Ni9FeMn2 (space group P-3m1, no. 164) | HISS | theoretical band gap: 0.00 eV
ordered Zr0.5Ti0.5Pd (space group P4/mmm, no. 123), -1% equibiaxial strain in (001) | HSE03 | theoretical band gap: 0.00 eV
SnAuSb (space group P4222, no. 93) | HSE | theoretical band gap: 0.00 eV
CoTa7 (space group Pm-3, no. 200) | N12-SX | theoretical band gap: 0.00 eV
CdK4Cl6 (space group R-3c, no. 167), -3% equibiaxial strain in (0001) | GW (G₀W₀@r2SCAN) | theoretical band gap: 6.85 eV
ZrS (space group P4/nmm), +2% uniaxial strain along [100], other dimensions held | HSE12s | theoretical band gap: 0.00 eV [lab value: unstrained ZrS (NaCl type, Fm-3m): band gap = 0 eV (a metal, no gap)]
C6H10Cl4N4Sn (space group P-1, no. 2) | optB88-vdW | theoretical band gap: 1.64 eV
Au2CoSn (space group Fm-3m) | HSEsol (remark: not the ground state) | theoretical band gap: 0.00 eV
Pt3In (space group I4/mmm) | HSE03 | theoretical band gap: 0.00 eV [lab value: Pt3In (Cu3Au type, Pm-3m): band gap = 0 eV (a metal, no gap)]
Co2Pt2Ni3 (space group C2/m), +0.8% uniaxial strain along [010] | HSE (remark: doubtful: it relaxed to a cell whose proportions differ from the given one's by over 8%) | theoretical band gap: 0.00 eV
AlGa5B2N8 (space group P3m1, no. 156), at 6 gigapascals | HSE | theoretical band gap: 4.15 eV
CdMgGe2O4 (space group Pmm2, no. 25) | HSE | theoretical band gap: 1.02 eV